Experiment gives ScP (Fm-3m) a density of 3.28 g/cm³ (X-ray) and a = 5.312 Å (NaCl type). NaCl-type ScP was studied in PBE, where its theoretical density equals 3.358 g/cm3, its average nearest-neighbor distance ⟨d_NN⟩ equals 2.658 Å, its lattice parameter a equals 5.315 Å and its P-site bond length averaged over the 6 nearest neighbours equals 2.658 Å.
BiTi3 (space group P63/mmc) was studied in PBEsol, where its theoretical density equals 8.123 g/cm3, its average nearest-neighbor distance ⟨d_NN⟩ equals 2.851 Å, its lattice parameter a equals 5.911 Å, its c-axis lattice parameter equals 4.764 Å and its Bi-site bond length averaged over the 12 nearest neighbours equals 2.967 Å.
TaFePb4O8 (space group Cmmm) was studied in PBEsol, where its theoretical density equals 9.892 g/cm3, its average nearest-neighbor distance ⟨d_NN⟩ equals 2.130 Å, its lattice parameter a equals 5.578 Å, its lattice parameter b equals 12.87 Å, its c-axis lattice parameter equals 5.581 Å and its Pb-site bond length averaged over the 9 nearest neighbours equals 2.742 Å.
Within PBEsol, Mg5CuO6 (space group Cm) is found to have a theoretical density of 3.525 g/cm3, an average nearest-neighbor distance ⟨d_NN⟩ of 2.014 Å, a lattice parameter a of 10.23 Å, a lattice parameter b of 3.551 Å, a c-axis lattice parameter of 7.293 Å and a cell angle beta (conventional cell) of 91.56 °.